Y3Zn2Ga4 in C2/m
functional: r²SCAN
density of states within about 0.4 eV of the Fermi level: 0.442 states/eV per atom